* PbCl2 (P-62m): HSE06 hybrid DFT calculated band gap 3.78 eV; vs lab value: PbCl2 (orthorhombic, Pnma): band gap = 4.86 eV (5 K, from n=1 and n=2 excitons, assumed hydrogenic, exciton series)
* B1 Si3 Zr5 (P63/mcm): DFT (PBE) calculated band gap 0.00 eV
* spinel MnTi2O4: r2SCAN meta-GGA calculated band gap 0.00 eV
* Cs2 F6 V1 (P-3m1): r2SCAN+rVV10 calculated band gap 0.82 eV
* imiterite (Ag2HgS2) (P21/c): HSE06 hybrid DFT calculated band gap 1.44 eV
* Ag3 Ir1 Rh8 Zn12 (I4/mmm): DFT (PBEsol) calculated band gap 0.00 eV
* Co1 F4 K2 (I4/mmm): r2SCAN+U calculated band gap 3.51 eV
* MnNi7H2 (Fm-3m): r2SCAN meta-GGA calculated band gap 0.00 eV
* Al1 Ca1 O4 Y1 (I4mm): DFT (PBE) calculated band gap 3.61 eV
* Ba3 Mo1 O6 (R-3): HSE06 hybrid DFT calculated band gap 3.57 eV
* ordered Cs0.4K0.6ZnAs (Cm): HSE06 hybrid DFT calculated band gap 1.12 eV
* LiYGe (P-62m): r2SCAN meta-GGA calculated band gap 0.00 eV